Simulation summary

tetragonal InBi (P4/nmm, No. 129) by TPSS → DOS within ~0.4 eV of E<sub>F</sub> 0.398 states/eV per atom
tetragonal ScVSi<sub>2</sub>S<sub>2</sub> (P4mm, No. 99), Ti<sub>V</sub> center, 1 of 4 replaced by DFT-PBEsol → DOS within ~0.4 eV of E<sub>F</sub> 0.412 states/eV per atom
hexagonal MnCoAs (P-62m, No. 189) by DFT-PBE → DOS within ~0.4 eV of E<sub>F</sub> 0.666 states/eV per atom, spin polarization around the Fermi energy -38.69 %, maximum local spin moment 3.083 μ_B
trigonal Ag<sub>5</sub>Hg (P3m1, No. 156), Au<sub>Ag</sub> center (site 6 of 10), x_Au = 10% by DFT-PBEsol → DOS within ~0.4 eV of E<sub>F</sub> 0.276 states/eV per atom